| Formula | Space group | Method | Cell volume per atom [A^3/atom] |
|---|---|---|---|
| MgHg2Cd2S5 | No. 44 | DFT (PBEsol) | 24 |